First-principles data

| compound | space group | system | functional | remark | result |
|---|---|---|---|---|---|
| Ti₂Ag | I4/mmm, #139 | Hf dopant on an Ag site, 1 of 9 replaced | DFT (PBEsol) | - | substitution energy 0.9 eV |
| (100)-oriented CaAg₂SiSe₄ surface | I222, #23 | 10.6 Å thick | HSE06 hybrid DFT | doubtful: the cells may differ in a second way, such as a distortion that only some of them made, so their differences needn't come from the stated change | calculated band gap 1.3 eV |
| Y₃Pd₂Zn | P4/mmm, #123 | Li dopant on a Pd site, 1 of 8 replaced | WC | - | average DOS within approximately ±0.4 eV of the Fermi level 0.717 states/eV per atom |
| Cs4K4Te3Se | I4mm | - | PET-OMat-S (machine-learned potential) | - | ΔEf -1.1 eV atom⁻¹ |
| (112̄0)-oriented InGaP₂ surface | P3m1, #156 | 4.0 Å thick | DFT (PBEsol) | - | surface energy per unit area 0.6 J m-2 |
| (100)-oriented Mg₃La₂Co₂ surface | C2/m, #12 | 5.0 Å thick | r2SCAN meta-GGA | - | surface energy per unit area 0.7 J m-2 |
| BaLaPd2Sb2 | P-3m1 | Pb substituting for Sb, 1 in 8 | DFT (PBEsol) | - | average DOS within approximately ±0.4 eV of the Fermi level 0.454 states/eV per atom |
| ScInS₃ | Cc, #9 | Sb dopant on a S site (next to 2 In and 1 Sc), 1 of 18 replaced | r2SCAN+D3(BJ) | - | calculated largest energy gap near the Fermi level 0.723 eV; calculated E_gap (HOMO-LUMO) 0.723 eV |